Formula	Symmetry	Theory	Formation energy [eV atom⁻¹]
Zr2TiVC4	Pmmm	DFT-PBE	-0.66
α-Ti3C2Al	-	DFT (r2SCAN)	-0.92